DFT-LDA gives Mg3CdO4 (space group P-43m, #215) (remark: doubtful: it includes the strain energy of another functional's geometry) a CdO–MgO mixing energy (F-43m endmembers as reference) of -7.958 meV per atom.
PW91 gives MgCd3O4 (space group P-43m) (remark: doubtful: it includes the strain energy of another functional's geometry) a CdO–MgO mixing energy (F-43m endmembers as reference) of 3.281 meV per atom.